Within PET-MAD-S 1.6 (machine-learned potential), ZrBrCl (P4/nmm) is found to have a volume per atom of 22.9 Å³ per atom. scandium cadmium indium oxide (ScCdInO$_4$) (No. 160) was studied in PET-MAD-S 1.6+D3(BJ) (machine-learned potential), where its volume per atom equals 13.6 Å³ per atom. SiC$_2$ (No. 164) was studied in non-SCC DFTB (tight binding), where its volume per atom equals 9.3 Å³ per atom. Within GGA-PBEsol, LuInO3 (R-3) is found to have a volume per atom of 13.2 Å³ per atom. SnSiGe$_2$ (No. 156) was studied in GGA-PBEsol, where its volume per atom equals 24.9 Å³ per atom. ScAl2P3 (P-6m2) was studied in GGA-PBEsol, where its volume per atom equals 16.7 Å³ per atom. intermetallic Pt$_2$CdSn (No. 187) was studied in GGA-PBE, where its volume per atom equals 20.8 Å³ per atom. Within SevenNet-0 (machine-learned potential), CdAg5In2 (I4/mmm) is found to have a volume per atom of 19.5 Å³ per atom.